* Mg6CdZnS8 (No. 123): r2SCAN formation energy -1.44 eV per atom
* CaWO4 (calcium tungsten oxide) (No. 141): r2SCAN formation energy -2.82 eV per atom; vs measured: CaWO4 (I41/a): formation enthalpy -387 kcal/mol (298 K)
* Ca3SbBr3 (No. 221): PET-MAD-S 1.6 (machine-learned potential) formation energy -2.04 eV per atom
* NaK2I3 (No. 164): vdW-DF2 formation energy -1.74 eV per atom
* CaAgInSi2 (No. 119): PBEsol formation energy -0.21 eV per atom
* Na2LiAg3C6 (R32): HSE06 formation energy 0.38 eV per atom
* HgMg3S4 (R3m): PBEsol formation energy -1.11 eV per atom
* HfZr2Zn3 (No. 123): SOGGA formation energy -0.28 eV per atom
* In3GaP2Sb2 (No. 160): SG4 formation energy -0.07 eV per atom
* CuAg (No. 129): rev-vdW-DF2 formation energy 0.06 eV per atom
* NbRh3Ga2 (P4/mmm): PET-OMat-S (machine-learned potential) formation energy -0.61 eV per atom
* In2Al2AsSb3 (Pmm2): LDA formation energy -0.18 eV per atom
* K3Y2LuTe6 (No. 12): WC (remark: doubtful: it includes the strain energy of another functional's geometry) formation energy -1.37 eV per atom
* YZr3N4 (No. 65): WC (remark: doubtful: it includes the strain energy of another functional's geometry) formation energy -1.93 eV per atom
* ZnC4H4Se2S2 (C2): PET-MAD-S 1.6 (machine-learned potential) formation energy -0.02 eV per atom
* RbSnS2F (P21/m): WC formation energy -1.42 eV per atom
* FrLiHgS2 (No. 119): PBEsol+SOC (remark: doubtful: it includes the strain energy of another functional's geometry) formation energy -0.91 eV per atom
* Nb2MoRu (Fm-3m): r²SCAN+rVV10+SOC formation energy -0.29 eV per atom
* La2I5Br (Amm2): rVV10 formation energy -2.01 eV per atom
* Ba2Zn2OSe2F2 (No. 139): SevenNet-l3i5 (machine-learned potential) formation energy -2.13 eV per atom
* CdPSe3 (No. 148): rVV10 formation energy -0.28 eV per atom
* La3YIn2Se3S3 (No. 8): LDA (remark: doubtful: it includes the strain energy of another functional's geometry) formation energy -1.56 eV per atom
* In2Ga2S3Se (P3m1): r2SCAN (remark: doubtful: it includes the strain energy of another functional's geometry) formation energy -0.71 eV per atom
* Cu2B2S3Se (No. 5): r2SCAN formation energy -0.39 eV per atom
* V2Pd3 (No. 139): PBEsol formation energy -0.25 eV per atom
* Cs2SnCl4IBr (No. 107): PBEsol formation energy -1.47 eV per atom
* YRu2AsSi (No. 107): AM05 formation energy -0.89 eV per atom
* CaBe5As4 (No. 164): HSE06 (remark: doubtful: it includes the strain energy of another functional's geometry) formation energy -0.35 eV per atom
* Ga5N3P2 (No. 166): r2SCAN formation energy 0.09 eV per atom
* K4InI4Br (No. 8): WC (remark: doubtful: it includes the strain energy of another functional's geometry) formation energy -1.43 eV per atom
* Mg2Rh4GaSi (No. 123): PBEsol formation energy -0.75 eV per atom
* Mg2Pt3Si (No. 166): HSE06 (remark: doubtful: it includes the strain energy of another functional's geometry) formation energy -0.97 eV per atom